DFT results

Hg2Mg3SeTe4 (R3m), under biaxial strain of +2% in the (0001) plane by HSE06 => ε_⊥ (normal to the (0001) plane) -1.512 %
ZrSe3 (zirconium triselenide) (P2_1/m), (001)-plane biaxial strain: +3%, cell clamped out of plane by HSE03 => theoretical minimum direct energy gap 1.396 eV
AgPt8 (I4/mmm) by SevenNet-l3i5 (machine-learned potential) => lowest zone-centre optic mode frequency (negative when imaginary) 77.78 cm^-1
Ru4Rh2NiAl7 (C2/m), at 12 GPa by r2SCAN => mean atomic volume 12.4 Å3/atom